DFT results

LuCoSi (P-62m) by DFT-r2SCAN → bulk modulus 112 GPa
barium lanthanum niobium oxide Ba2LaNbO6 (C2/m, #12) by DFT-r2SCAN → bulk modulus 129 GPa
vanadium rhenium boride VRe4B3 (I4/mcm, #140) by DFT-r2SCAN → bulk modulus 368 GPa
cesium palladium oxide Cs2PdO2 (Immm, #71) by r²SCAN+rVV10 → bulk modulus 62 GPa
SrPtF6 (R-3m) by DFT-r2SCAN → bulk modulus 66 GPa
calcium osmium silicide CaOsSi (P4/nmm, #129) by DFT-r2SCAN → bulk modulus 71 GPa
Ti3AuC2 MAX phase by DFT-r2SCAN → bulk modulus 189 GPa
Tm4Ag7In5 (P-43m) by DFT-PBE → bulk modulus 76 GPa
Hf3B4C (P6_3/mmc, #194) by DFT-r2SCAN → bulk modulus 250 GPa
L12 HfPt3 by DFT-PBE → bulk modulus 230 GPa
Lu2Rh6B (Fm-3m) by DFT-r2SCAN → bulk modulus 203 GPa
scandium nickel germanide ScNiGe (Pnma, #62) by DFT-PBE → bulk modulus 123 GPa
CrSiP2N6 (C2/c, #15) by DFT-r2SCAN → bulk modulus 226 GPa
K2NiO2 (I4/mmm) by r²SCAN+rVV10 → bulk modulus 37 GPa
NaOCN (P3_1, #144) by DFT-PBE → bulk modulus 14 GPa
potassium gold antimonide K5AuSb2 (R-3m, #166) by r²SCAN+rVV10 → bulk modulus 19 GPa